DFT results

near-interfacial aluminum vacancy in the Al2O3/Al0.25Ga0.75N(0001) system, 3.4 Å into Al0.25Ga0.75N from interface 1, Ga-face Al0.25Ga0.75N (0001) / Al2O3, 4-fold N coordination by HISS (remark: one site in one model; a metastable level in HSE06; the defect moves or rebonds away from this site; a broken-symmetry spin state; the same calculation in HSE06 missed its lab check) → thermodynamic charge-state transition energy (+2/+1) from the valence band top of Al0.25Ga0.75N 0.44 eV
interfacial N dangling bond backed by three Ga, with Cl added, in Si3N4 on the polar faces of Al0.25Ga0.75N, at a depth of 1.0 Å in Al0.25Ga0.75N, measured from interface 2 between its N face (000-1) and Si3N4 by TASK (remark: one site in one model; a lower structure may be missing; the passivant also bonds to other atoms; the same calculation in HSE06 missed its lab check) → thermodynamic charge-state transition energy (+2/+1) from the valence band top of Al0.25Ga0.75N 0.39 eV, thermodynamic charge-state transition energy (+1/0) from the valence band top of Al0.25Ga0.75N 0.80 eV